{"formula": "a-InGaZnO (In:Ga:Zn = 2:1:1)", "case": "In atom (bonded to 4 O at 2.01 to 2.19 Å), pristine, quenched model 7", "xc": "LAK on r²SCAN geometries", "remark": "such values missed their lab check, which had only other elements; a learned potential made the glass", "quadrupole coupling C_Q of ¹¹⁵In [MHz]": 344}
{"formula": "gaseous TaF5(SMe2)", "case": "name: (dimethyl sulfide)pentafluorotantalum", "xc": "ωB97M-V without VV10//ωB97X-D3(BJ)", "dipole moment [D]": 5.13}
{"formula": "organosilicate glass (SiCOH) with one methyl group to each Si (modelled as Si22C22O33H66)", "case": "reaction Si-O + HBr → Si-Br + H-O of one molecule with one Si-O bond, at one 1.64 Å bond picked for a low transition state, with the attacked Si bonded to O at 1.61, O at 1.64, O at 1.64 and C at 1.84 Å, and the leaving O to 2 Si at an angle of 127° to the bond", "xc": "transition-state theory on r²SCAN+rVV10", "remark": "not checked against measurements; the glass is a bond-switching model; rough, as the saddle's unstable mode wasn't resolved; no tunnelling or back reaction", "log10 of the prefactor in s⁻¹ (including the zero-point term, 25 °C)": 10.5, "log10 of the rate constant in s⁻¹ (once the molecule is beside the bond, 400 °C)": 1.1, "log10 of the rate per bond in s⁻¹ (in equilibrium with the gas at 1 bar, 400 °C)": -2.7, "log10 of the prefactor in s⁻¹ (including the zero-point term, 400 °C)": 11.3, "log10 of the rate constant in s⁻¹ (once the molecule is beside the bond, 900 °C)": 5.7, "log10 of the rate per bond in s⁻¹ (in equilibrium with the gas at 1 bar, 900 °C)": 0.7}
{"formula": "gaseous MnI(CO)5", "case": "name: pentacarbonyliodomanganese", "xc": "ωB97X-D3(BJ)", "zero-point energy [eV]": 1.211}